DFT results

r2SCAN predicts that TiPd7 [I4/mmm] (+1.2% biaxial strain in the (100) plane) has a cell parameter along the c axis of 15.80 Å, a ρ of 11.00 g/cm3, a mean nearest-neighbour distance of 2.717 Å, a shortest Ti–X distance (X in the first shell) of 2.698 Å, a first-shell Ti bond distance (max.) of 2.754 Å and a strain along the (100) plane normal of -1.633 %.

HSE06 gives BaNi2Ti2O7 [No. 139] (remark: not the ground state) a maximum spin magnetic moment on a single atom of 1.733 μ_B.

r2SCAN gives SiGe [No. 156] a cell volume per atom of 21.4 Å^3/atom.

revPBE0 gives Li2CrOBr5 [No. 8] (remark: doubtful: it relaxed to a cell whose proportions differ from the given one's by over 8%; without LO-TO splitting) a highest phonon wavenumber at q = 0 (without LO–TO splitting) of 1141 1/cm.